CoIrGe2 [#31]
functional: PET-OMat-S (machine-learned potential)
bulk modulus: 158 GPa

CrFe4 [#139]
functional: PET-OMat-S (machine-learned potential)
bulk modulus: 141 GPa

HfIrPtAu [#47]
functional: PET-OMat-S (machine-learned potential)
bulk modulus: 215 GPa

InGaB2As3Sb [#8]
functional: PET-OMAD-S (machine-learned potential)
bulk modulus: 79 GPa

CuSnAs [#186]
functional: HSE
bulk modulus: 55 GPa

Zn2Sn2Bi2PAs [P1]
functional: PET-MAD-S 1.6 (machine-learned potential)
bulk modulus: 48 GPa

Ba2ScBiO6 [Fm-3m]
functional: GGA-PBEsol
bulk modulus: 136 GPa

BaSr4N2Se2 [#12]
functional: MACE-MPA-0 (machine-learned potential)
bulk modulus: 43 GPa

LaTiPt2Zn [I-4m2]
functional: GGA-PBEsol
bulk modulus: 129 GPa

ordered Mg0.4Hg0.6Te [#119]
functional: GGA-PBEsol
bulk modulus: 39 GPa

ordered Ga0.8Al0.2N [#82]
functional: HISS
bulk modulus: 219 GPa

Mo2Al [#140]
functional: PET-MAD-S 1.6 (machine-learned potential)
bulk modulus: 190 GPa